O_i near the SiO2/Al0.25Ga0.75N interfaces (polar faces of Al0.25Ga0.75N), 0.5 Å into the amorphous SiO2 from interface 2, the N face, (000-1), of Al0.25Ga0.75N against SiO2, bonded to 2 Si at charge 0, bonded to 1 Ga + 1 Si at charge -2 by HSE06 (remark: one site in one model; shallow levels aren't counted; the defect moves or rebonds away from this site; its depth differs with its charge) => equilibrium trap charge state with the Fermi level at E_v of Al0.25Ga0.75N 0.00 e, stable defect charge state at E_F = E_C of Al0.25Ga0.75N -2 e
N vacancy near the interface of Si3N4 on the polar faces of Al0.25Ga0.75N, d = 5.0 Å into a-Si3N4 from the metal-polar (0001) Al0.25Ga0.75N interface (#1), 3 Si nearest neighbours by HSE06 (remark: one site in one model; shallow levels aren't counted; includes a wider rearrangement of the stack; its rebonding leaves an atom further out short of a bond) => equilibrium trap charge state with the Fermi level at E_v of Al0.25Ga0.75N 3 e, stable defect charge state at E_F = E_C of Al0.25Ga0.75N -1 e